Simulation summary

## Zr₂N(001) (space group P4₂/mnm), 8.2 Å slab
WC results
remark: doubtful: it includes the strain energy of another functional's geometry
γ_surf: 2.42 J m-2

## RuGe₂(111) (space group Fm3̄m), 13.5 Å slab
DFT-PBEsol results
γ_surf: 0.78 J m-2

## La2ScAlO6 (space group R-3), (11-20) surface, 11.1 Å film
DFT-r2SCAN results
remark: doubtful: it includes the strain energy of another functional's geometry
γ_surf: 1.26 J m-2

## AlInPAs(112̄0) (space group R3m), 16.3 Å slab
PET-OMat-S (machine-learned potential) results
γ_surf: 0.48 J m-2

## GaTl₂InSe₄(110) (space group P2/m), 13.6 Å slab
DFT-PBEsol results
γ_surf: 0.15 J m-2

## W₃Ge₂Si₄(100) (space group C2/m), 6.0 Å slab
PET-OMAD-S (machine-learned potential) results
γ_surf: 2.67 J m-2

## AlMg₄Sb(112̄0) (space group R3̄m), 9.4 Å slab
DFT (LDA) results
remark: doubtful: it includes the strain energy of another functional's geometry
γ_surf: 0.68 J m-2

## zincblende AlAs(110) (space group F4̄3m), 10.1 Å slab
PET-OMat-S (machine-learned potential) results
γ_surf: 0.72 J m-2